Calculated properties

[HSE06] TaMoSe₃Te, 2D sheet: E_vac − E_CBM = 5.04 eV